r2SCAN+rVV10 gives a surface Ir atom (bonded to 9 Ir, and to F of the adsorbate; 1.3 Å below the adsorbate-free surface's top heavy atom) beside reacted HF (split into F (on Ir) and H (on O)) on 0.25 ML O(fcc)/Ir(111)-(2×2) (adsorption density 0.98 nm⁻²) (remark: other products may be lower) a minimum bond distance r<sub>min</sub>(Ir–Ir) of 2.66 Å, a maximum bond distance r<sub>max</sub>(Ir–Ir) of 2.74 Å and an iridium–fluorine bond distance to the adsorbate of 2.00 Å.